Simulation summary

When the reaction N-H* + Sn(NMe2)4 → N-Sn(NMe2)3* + HNMe2 (first ligand exchange) on α-cristobalite SiO<sub>2</sub>(101) with 4.9 × 10¹⁴ NH<sub>2</sub> groups per cm² (1.63 nm² surface cell) is calculated with transition-state theory on rev-vdW-DF2//r2SCAN+rVV10 (remark: r2SCAN+rVV10 missed its lab check on barriers; the surface is metastable, as it has a lower form), the log10 k<sub>ads</sub>→TS (k in s⁻¹) at 100 °C is 4.4, the log10 k<sub>ads</sub>→TS (k in s⁻¹) at 200 °C is 6.2, the log10 k<sub>ads</sub>→TS (k in s⁻¹) at 300 °C is 7.3 and the log10 k<sub>ads</sub>→TS (k in s⁻¹) at 400 °C is 8.1.

We ran HSE06 on r2SCAN geometries on an O atom (bonded to 1 In and 2 Ga; 2.68 Å from the defect) at an O vacancy (charge 0; the missing O was bonded to 1 In, 2 Ga and 1 Zn; nearest metals Ga at 1.5 Å, Zn at 1.7 Å, Ga at 2.4 Å, In at 2.5 Å and In at 3.5 Å) in amorphous InGaZnO4 (cooled at 270 K/ps) (remark: such values missed their lab check; a learned potential made the glass) and found that its ¹⁷O quadrupole coupling C_Q (eQV_zz/h) is -5.40 MHz.

We ran r2SCAN+rVV10 on wurtzite AlN co-doped with Mg (8.33% of cation sites) and Ti (8.33% of cation sites) (0 GPa, one Al<sub>40</sub>Mg<sub>4</sub>Ti<sub>4</sub>N<sub>48</sub> quasirandom supercell, lowest of the unconstrained ferroelectric switching paths found, 48 formula units) (remark: not checked against measurements) and found that its activation barrier for ferroelectric switching is 79.3 meV per formula unit.

We ran optB88-vdW//r2SCAN+rVV10 on the reaction RuO4 → RuO3* + O* at a full inhibitor layer of isopropanol (bound by iPrOH → C3H7O* + ½ H2; 5.0 per nm²), less one molecule per cell, on clean TiN(100) surface (1.78 nm² supercell) (remark: not checked against measurements; from a constrained structure, not a true saddle; its electronic state is in doubt) and found that its saddle-point energy relative to the isolated reactants is -7.16 eV and its shift of the transition-state energy by the inhibitor, inhibited less uninhibited surface, each at its best site is -1.09 eV.

When V_O defect in amorphous In-Ga-Zn oxide, In/Ga/Zn = 4/2/3 (realization no. 2 of the 168-atom cell) is calculated with HSE06 + transition-state theory with r2SCAN prefactors (remark: a learned potential made the glass; not checked against measurements), the E<sub>a</sub> of defect diffusion in charge state +2, 100–400 °C is 1.18 eV and the lg(D<sub>0</sub> / cm² s⁻¹), charge state +2, Arrhenius fit over 100–400 °C is -1.0.

We ran ωB97M-V/SMD//B3LYP-D4 with 12 explicit outer waters and a learned potential's vibrations on the aqueous conversion of [Zn(H2PO4)2(H2O)3] (trigonal bipyramidal, singlet, ligand bound by 2 phosphoryl O, protonated at phosphoryl O ×4) to [Zn(H2PO4)2(H2O)4] (octahedral, singlet, ligand bound by 2 phosphoryl O, protonated at phosphoryl O ×4) (balanced by liquid water; ligand, in any protonation state: phosphate) (remark: not checked against measurements; unsure by about 10 kJ/mol) and found that its Gibbs energy change under standard-state conditions at 25 °C is 11.0 kJ/mol.

When SiI<sub>2</sub>N(CH<sub>3</sub>)<sub>2</sub> bound to the Si-terminated (210) face of TiSi (unit cell with b < c < a) is calculated with optB88-vdW//rev-vdW-DF2 (remark: the same calculation in rev-vdW-DF2 missed its lab check; some starts fell apart, so it may be short-lived), the ΔE<sub>f</sub> (references: CH<sub>4</sub>(g), NH<sub>3</sub>(g), SiH<sub>4</sub>(g), HI(g), H<sub>2</sub>(g)) is -2.31 eV.

We ran ωB97M-V//PBE0-D3(BJ) on the gas-phase reaction [BPh3]2 → 2 BPh3 (remark: not checked against measurements; the dimer is a loose pair) and found that its dissociation enthalpy ΔH at 298 K is 59.4 kJ/mol, its ΔG<sub>rxn</sub> at 298 K and 1 bar is 0.0 kJ/mol, its ΔG<sub>rxn</sub> at 500 K and 1 bar is -44 kJ/mol and its ΔG<sub>rxn</sub> at 700 K and 1 bar is -88 kJ/mol.

When V_O defect in amorphous In-Ga-Zn oxide, In/Ga/Zn = 2/3/1 (sample #5 (174 atoms), Fermi level at the CBM, relative to ½O<sub>2</sub>) is calculated with HSE06 (relaxed in HSE06) (remark: a learned potential made the glass; not checked against measurements), the minimum formation energy among the sites for charge 0 is 2.71 eV.

When Sc-doped wurtzite AlN with Sc on 27.1% of cation sites ((0001) film, ε<sub>xx</sub> = ε<sub>yy</sub> = -1%, single SQS cell (Al<sub>35</sub>Sc<sub>13</sub>N<sub>48</sub>), lowest unconstrained switching pathway found, 48 f.u. switched) is calculated with LDA (remark: not checked against measurements), the activation barrier for ferroelectric switching is 81.3 meV per formula unit.

When MoO<sub>2</sub>I* → MoO<sub>2</sub>* + I* on Mo(321) is calculated with RPBE//rev-vdW-DF2 (remark: this method puts whole depositions too far uphill), the reaction energy for separately adsorbed reactants and products is -1.11 eV.

When an F atom (bonded to Hf; F-Hf 1.88 Å; one of 3 alike) of intact adsorbed HfF4 on Cl/Si(100)-(2×1) (1 ML, one Cl per dimer atom) (coverage 0.85 × 10¹⁴ cm⁻²) is calculated with r2SCAN ΔSCF on r2SCAN+rVV10 geometries (remark: its lab check passed, but had no case like this; at best metastable, as a reacted form is lower), the E<sub>B</sub>(F 1s) (adsorbate-free surface E<sub>vac</sub> = 0, calibrated to one experimental line) is 690.45 eV.

When the reaction CuI* + Si* → Cu* + SiI* on Cu(111) is calculated with optB88-vdW//rev-vdW-DF2 (remark: the same calculation in rev-vdW-DF2 missed its lab check; only an estimate, as no saddle converged; the top lies below the separated reactants or products), the activation energy relative to the separately adsorbed reactants is 0.17 eV.

When an Al atom (bonded to 6 O at 1.74 to 2.10 Å; 5.6 Å into the amorphous Al2O3 from the interface) in a stack of Al<sub>2</sub>O<sub>3</sub> on the Ga-terminated (001) face of GaSb is calculated with HSE06 (remark: one small model of the interface), the ground-state intrinsic atomic orbital (IAO) charge on the aluminum atom is 1.28 e.

When full-Heusler Ga<sub>2</sub>RhLi is calculated with r2SCAN with spin–orbit coupling (remark: not checked against measurements), the squared free-carrier (Drude) plasma energy is 56.2 eV².

We ran rev-vdW-DF2 on Ru(acac)(CO) adsorbed on Ru/Si-terminated CsCl-type RuSi(110) (acac: acetylacetonate) and found that its Bader charge on the adsorbate (net) is -0.70 e, its ΔΦ<sub>ads</sub> at an area of 1.7 nm² per adsorbate is -0.43 eV and its maximum harmonic vibrational wavenumber of the adsorbate is 3049 cm^-1.